{"formula": "In₂TeSe", "case": "neutral vacant In site (Va_In) (next to 1 In and 3 Te) in a sheet, 36-atom cell, chemical potentials of the pure elements", "xc": "PET-MAD-S 1.6 (machine-learned potential)", "E_f [eV]": 2.02}
{"formula": "BiSbTe₂Se", "case": "neutral Te antisite on the Se site (Te_Se) (next to 3 Sb) in a sheet, 20-atom cell, chemical potentials of the pure elements", "xc": "DFT (r2SCAN)", "E_f [eV]": 0.13}
{"formula": "SrMgCu₂", "sg": "P6₃/mmc", "case": "neutral vacant Cu site (Va_Cu), 32-atom cell, chemical potentials of the pure elements", "xc": "SG4", "remark": "doubtful: it includes the strain energy of another functional's geometry", "E_f [eV]": 0.42}
{"formula": "Ti₃PtSe₆", "sg": "R3̄", "case": "neutral Pt antisite on the Se site (Pt_Se), 30-atom cell, chemical potentials of the pure elements", "xc": "TM", "remark": "doubtful: it includes the strain energy of another functional's geometry", "E_f [eV]": 1.96}
{"formula": "YTaGe", "sg": "I4/mmm", "case": "neutral Ta interstitial (Taᵢ), 30-atom cell, chemical potentials of the pure elements", "xc": "WC", "remark": "doubtful: it includes the strain energy of another functional's geometry", "E_f [eV]": 4.22}
{"formula": "KAgCO₃", "sg": "Pcca", "case": "neutral O interstitial (Oᵢ), 24-atom cell, chemical potentials of the pure elements", "xc": "DFT (PBEsol)", "E_f [eV]": 1.69}
{"formula": "CaTeO4", "sg": "I41/a", "case": "neutral O vacancy, 24-atom cell, from the pure elements", "xc": "DFT (LDA)", "remark": "doubtful: it includes the strain energy of another functional's geometry", "E_f [eV]": 1.57}
{"formula": "WTi2C2Si", "sg": "P3m1", "case": "neutral H interstitial, 48-atom cell, from the pure elements", "xc": "hybrid DFT (HSE06)", "remark": "doubtful: it includes the strain energy of another functional's geometry", "E_f [eV]": 0.61}
{"formula": "La₆P₃As₂Bi", "sg": "C2/m", "case": "neutral interstitial Xe (Xeᵢ), 36-atom cell, chemical potentials of the pure elements", "xc": "r2SCAN+SOC", "remark": "doubtful: it includes the strain energy of another functional's geometry", "E_f [eV]": 5.70}
{"formula": "LaCu₇O₁₂", "sg": "Im3̄", "case": "neutral O interstitial (Oᵢ), 40-atom cell, chemical potentials of the pure elements", "xc": "SOGGA11", "remark": "doubtful: it includes the strain energy of another functional's geometry", "E_f [eV]": 3.39}
{"formula": "MgPd₇Sb₂As₂", "sg": "C2/m", "case": "neutral vacant Pd site (Va_Pd) (12-fold site), 48-atom cell, chemical potentials of the pure elements", "xc": "DFT (PBEsol)", "E_f [eV]": 1.61}
{"formula": "Cd₃Zn₃S₅Se", "sg": "P1", "case": "neutral Se interstitial (Seᵢ), 24-atom cell, chemical potentials of the pure elements", "xc": "DFT (PBEsol)", "remark": "doubtful: it relaxed to a cell whose proportions differ from the given one's by over 8%", "E_f [eV]": 1.63}